Simulation summary

crystal  symmetry  case  measured  functional  remark  result
In2CN2O2  P-3m1  -  -  PBEsol+SOC  doubtful  directionally averaged hole effective mass (harmonic mean) 1.324 m_0
scheelite SrWO4  -  shear strain of +1.5% between the [001] and [100] directions  -  mBJ  doubtful  directionally averaged hole effective mass (harmonic mean) 3.008 m_0
α-GeSe  -  +1.5% uniaxial deformation along [010], cell otherwise fixed  -  LDA  doubtful  directionally averaged hole effective mass (harmonic mean) 1.584 m_0
C2I4O2Pt2  C2/c  (010) plane strained biaxially by -1.6%  -  rVV10  doubtful  directionally averaged hole effective mass (harmonic mean) 1.932 m_0
Be2BO3H  R-3c  (0001) plane strained biaxially by -1.5%  -  mTASK  -  directionally averaged hole effective mass (harmonic mean) 1.699 m_0
RbTlCu2H4  F-43m  -  -  PBEsol  doubtful  directionally averaged hole effective mass (harmonic mean) 0.385 m_0
Sc2InB2N5  P-1  -  -  r²SCAN  -  directionally averaged hole effective mass (harmonic mean) 0.805 m_0
C24H16S2  P21/c  -  -  r2SCAN+D3(BJ)-ATM  -  directionally averaged hole effective mass (harmonic mean) 2.776 m_0
ScPS4  P-1  (001) plane strained biaxially by -2.25%  -  r2SCAN+D3(BJ)  -  directionally averaged hole effective mass (harmonic mean) 1.182 m_0; strain-induced change in total energy 6.459 meV/atom; half-trace of the in-plane stress tensor (compression negative) -2.108 GPa
ZnTa2O6  C2  +1.2% biaxial strain in the (001) plane  -  PBEsol  -  directionally averaged hole effective mass (harmonic mean) 1.898 m_0; strain-induced change in total energy 2.631 meV/atom; half-trace of the in-plane stress tensor (compression negative) 3.085 GPa
Al6Si5  R-3c  -  -  PBEsol  -  directionally averaged hole effective mass (harmonic mean) 0.342 m_0
8H-SiC  P6_3mc  (11-20) plane strained biaxially by -1.6%  unstrained SiC (4H, P63mc): hole mass 1 m_e (density-of-states)  GFN1-xTB (tight binding)  -  directionally averaged hole effective mass (harmonic mean) 0.856 m_0; strain-induced change in total energy 8.311 meV/atom; half-trace of the in-plane stress tensor (compression negative) -7.492 GPa
SrSbAsO6  P-31m  -  -  OFR2  doubtful  directionally averaged hole effective mass (harmonic mean) 3.788 m_0
YAl6BN8  P3m1  -  -  r²SCAN  -  directionally averaged hole effective mass (harmonic mean) 1.213 m_0
Rb2CaSe2O8  R-3m  -1.5% biaxial strain in the (0001) plane  -  vdW-DF-C09  -  directionally averaged hole effective mass (harmonic mean) 5.138 m_0
Ca4Ti3O10  I4/mmm  -  -  SCAN  -  directionally averaged hole effective mass (harmonic mean) 1.299 m_0
ordered CuGa0.5Al0.5O2  P-3m1  (0001) plane strained biaxially by +0.8%  -  revTPSS  doubtful  directionally averaged hole effective mass (harmonic mean) 4.661 m_0
In5GaAlP7  R3m  (0001) plane strained biaxially by +2.4%  -  r²SCAN  -  directionally averaged hole effective mass (harmonic mean) 0.214 m_0; strain-induced change in total energy 13.02 meV/atom; half-trace of the in-plane stress tensor (compression negative) 3.475 GPa
RuO4  C2/c  +1% biaxial strain in the (001) plane  -  r2SCAN+D3(BJ)  doubtful  directionally averaged hole effective mass (harmonic mean) 2.567 m_0
C4H14Cl2CoN2O6  P21/c  -  -  HSE06  -  directionally averaged hole effective mass (harmonic mean) 4.483 m_0; maximum local spin moment 2.713 μB
ordered ZnGa1.5Al0.5O4  R-3m  -  -  mBJ  doubtful  directionally averaged hole effective mass (harmonic mean) 2.337 m_0
KAsHf2O6  Amm2  P = 9 GPa  -  r²SCAN  -  directionally averaged hole effective mass (harmonic mean) 1.785 m_0
ordered Mg0.125Zn0.875O  Cm  +1.6% biaxial strain in (100), no Poisson relaxation  -  vdW-DF-C09  -  directionally averaged hole effective mass (harmonic mean) 0.599 m_0
K2SI3Br3  Fmm2  (001) plane strained biaxially by +1.6%  -  PBEsol  doubtful  directionally averaged hole effective mass (harmonic mean) 0.723 m_0
MgGeO3  Pbca  -0.75% biaxial strain in the (001) plane  -  r²SCAN  doubtful  directionally averaged hole effective mass (harmonic mean) 6.379 m_0
RbSeO2F  P2_1/m  (001) plane strained biaxially by +1.6%  -  PBEsol  doubtful  directionally averaged hole effective mass (harmonic mean) 3.829 m_0
CaAt2  P-3m1  (0001) plane strained biaxially by +3%  -  r2SCAN+D3(BJ)  -  directionally averaged hole effective mass (harmonic mean) 0.547 m_0; strain-induced change in total energy 7.336 meV/atom; half-trace of the in-plane stress tensor (compression negative) 0.881 GPa
Mg3HgTeSe3  Ima2  -  -  r²SCAN  -  directionally averaged hole effective mass (harmonic mean) 0.511 m_0; energy relative to the ordered R3m structure 3.310 meV/atom
Mg4SSe3  Amm2  +3.6% biaxial strain in the (001) plane, other dimensions held  -  vdW-DF-cx  -  directionally averaged hole effective mass (harmonic mean) 0.616 m_0
In3Ga2AlP6  Pm  -  -  r²SCAN  -  directionally averaged hole effective mass (harmonic mean) 0.255 m_0
Al5P2AsSb2  Cm  -  -  r²SCAN  -  directionally averaged hole effective mass (harmonic mean) 0.334 m_0; energy relative to the ordered Imm2 structure -10.36 meV/atom
double perovskite Cs2NaYbCl6  -  -  -  mBEEF  doubtful  directionally averaged hole effective mass (harmonic mean) 2.072 m_0